First-principles data

CH₃CN* → CH₃C* + N* on Ir(111)
functional: harmonic transition-state theory on rev-vdW-DF2
remark: this method missed its lab check on barriers
log10 of the forward rate constant in s⁻¹ at 200 °C: 4.3
log10 of the forward rate constant in s⁻¹ at 300 °C: 5.9
log10 of the forward rate constant in s⁻¹ at 400 °C: 7.1
300 °C reverse rate constant per site at unit coverages, log10(k/s⁻¹): -2.1
log10 of the reactive sticking coefficient at 300 °C: -0.2

Cu₂O(100) with 5.6 bridging OH per 100 Å² (model for the native oxide on copper), reaction Hf(OiPr)4 → Hf(OiPr)3* + OiPr* (with further changes of bonds; Hf(OiPr)4 = tetraisopropoxohafnium), 1.43 nm² cell, gas at 10 Pa
functional: transition-state theory on r2SCAN+rVV10
remark: this method missed its lab check on sticking probabilities; a lower path may exist; crowded by its periodic images; includes a rearrangement of the surface; with estimated vibrations
log10 of the forward prefactor in s⁻¹ at 250 °C, with the adsorbed state as the initial state: 14.2
log10(k/s⁻¹) from the adsorbed state at 250 °C: 4.1

bare W(110), reaction SiPh(OMe)3 → C9H13O3Si* + H* (by C-H scission; SiPh(OMe)3 = trimethoxy(phenyl)silane), 1.13 nm² cell
functional: r2SCAN+rVV10
remark: not checked against measurements
E(adsorbed products) − E(separated reactants): -4.86 eV

interstitial H near the interface of amorphous ZrO2 on amorphous Al2O3, 3.3 Å into the amorphous ZrO2 from interface 1, bonded to 1 O at charge +1, bonded to 2 Zr at charge -1
functional: HISS
remark: one site in one model; the same calculation in HSE06 missed its lab check
Hubbard U of the defect level, U_eff, with q = 0 as the middle charge state: -3.98 eV

Al(CH₂CHCH₂)(N(CH₃)₂) adsorbate on the Al/Rh-terminated (110) surface of RhAl
functional: r2SCAN+rVV10//rev-vdW-DF2
remark: the same calculation in rev-vdW-DF2 missed its lab check
formation energy taking Al(s), CH₄(g), NH₃(g) and H₂(g) as the reference states: 2.75 eV

free pair of neutral zinc and bismuth atoms, lowest electronic state found
functional: scalar-relativistic r2SCAN
energy of the highest occupied orbital at an internuclear distance of 1.4 Å: -5.53 eV
energy of the highest occupied orbital at an internuclear distance of 1.5 Å: -5.33 eV
energy of the highest occupied orbital at an internuclear distance of 1.6 Å: -5.15 eV
energy of the highest occupied orbital at an internuclear distance of 1.8 Å: -4.87 eV
energy of the highest occupied orbital at an internuclear distance of 2 Å: -4.62 eV
energy of the highest occupied orbital at an internuclear distance of 2.2 Å: -4.42 eV

a-Si:H supercell of composition H₁₂Si₁₀₈ (hydrogen atomic fraction 10%), reaction Si-Si + H2O → Si-OH + H-Si of one molecule with one Si-Si bond, mean over 3 typical bonds
functional: r2SCAN on r2SCAN+rVV10 geometries
remark: the same calculation in r2SCAN+rVV10 missed its lab check on reaction energies; a learned potential made the glass; some cells of the glass have a lower form; many such bonds gave no path
reaction energy ΔE referenced to the isolated molecule and the bare glass, negative if favorable: 0.92 eV

gas-phase reaction Ga(tBu)3 → GaH(tBu)2 + Me2C=CH2
functional: transition-state theory on PBE0-D3(BJ)
remark: not checked against measurements
log10[k∞(200 °C)/s⁻¹]: -2.1
log10[k∞(300 °C)/s⁻¹]: 0.6
log10[k∞(400 °C)/s⁻¹]: 2.6

MeOH adsorbed on fluorinated bixbyite In2O3(111), with 3.4 bridging F per nm², coverage 0.56 per nm², intact
functional: RPBE-D3//r2SCAN+rVV10
remark: not checked against measurements
E_slab+ads − E_slab − E_ads,free: -0.99 eV

P guest atoms at the symmetric (20-21)[1-210] tilt boundary of hcp Ru, substituting for Ru, 1.39 solute atoms per nm²
functional: r2SCAN + Landauer transport
remark: this method missed its lab check on pure metals' clean boundaries; may not be converged
Δγ_GB (specific resistance change from the clean GB): 0.070 fΩ m²
AR: 0.536 fΩ m²
mean probability of electron backscattering at the interface: 44.6 %
ballistic Landauer conductance per unit area: 0.8321 ×10¹⁵ S/m²

gaseous CF3OCH3, name: methyl trifluoromethyl ether
functional: binary-encounter-Bethe (BEB) theory on Hartree-Fock orbitals with an ωB97M-V threshold
σ_max (total electron-impact ionization): 7.94 Å²

SiH₂(SiH₃)-H + H₂O₂ reaction (aqueous Si-H oxidation, cluster model of Si), 3 further explicit waters, etchant at 1 mol/L, one-step oxidation
functional: DLPNO-CCSD(T)/CBS//B3LYP-D4 plus ωB97M-V/SMD solvation
remark: this method missed its lab check; the change with temperature is unreliable
log10 of the pseudo-first-order Eyring rate constant per bond in s⁻¹ at 80 °C and 1 mol/L etchant: -10.4

clean Si(001)-(2×1) surface with a nearby P atom in the nearest equivalent top site without a bond to the reaction site, reaction SiH4(g) → SiH3* + H* (dissociative adsorption) at the two atoms of one dimer (bare Si and bare Si), 2.36 nm² cell
functional: HSE06-D3(BJ)//r2SCAN+rVV10
remark: r2SCAN+rVV10 missed its lab check on barriers
barrier height referenced to the adsorbed state: 0.23 eV
TS energy vs. separated reactants: -0.22 eV
reverse barrier height E_b,rev: 2.17 eV
maximum uphill energy along the reaction pathway, from any state to any later one: 0.23 eV

monoclinic InGaZnO₄ in P2/m, No. 10, Hᵢ–Oᵢ complex, with its cations ordered, in its lowest form at each charge
functional: DFT-r2SCAN
remark: the pair may not be bound; one charge would lose its carrier to a band; not checked against measurements
(1+/2+) thermodynamic transition level above the valence band edge: -0.46 eV
d(E_T − E_V)/dp, +2/+1 level: -38 meV/GPa
pressure coefficient of the depth of the (+2/+1) charge transition level below the conduction band edge: 58 meV/GPa

gas-phase reaction Hhfac → hfac + H, Hhfac: hexafluoroacetylacetone (enol), hfac: hexafluoroacetylacetonate
functional: a collision-limit estimate on ωB97M(2)//PBE0-D3(BJ) with Lindemann falloff
remark: not checked against measurements
log10 of an upper bound on the rate constant in s⁻¹ at 300 °C, in 100 Pa of N₂: -20.6

CoCl₂ surface with (10-14) orientation, ligand transfer Cl* + HCOOH → HCOO* + HCl, which hands HCOO to a top Co atom (originally bonded to 5 Cl), 1.49 nm² cell
functional: transition-state theory on rev-vdW-DF2//r2SCAN+rVV10
remark: r2SCAN+rVV10 missed its lab check on barriers; the products lie above the transition state
log10 of the reaction rate per free site (s⁻¹) from the gas at 1 Torr and 150 °C: -1.0
log10 of the reaction rate per free site (s⁻¹) from the gas at 1 Torr and 250 °C: -0.6
log10 of the reaction rate per free site (s⁻¹) from the gas at 1 Torr and 350 °C: -0.4
lg(k/s⁻¹) at 150 °C, reactant already adsorbed: 2.5
lg(k/s⁻¹) at 250 °C, reactant already adsorbed: 4.3
lg(k/s⁻¹) at 350 °C, reactant already adsorbed: 5.6